First-principles data

[DFT-r2SCAN] Mg3HfZr5N3 in Cm: density of states within about 0.4 eV of the Fermi energy = 0.546 states/eV per atom, highest phonon frequency at q = 0 for the cell used in the calculation = 509.5 1/cm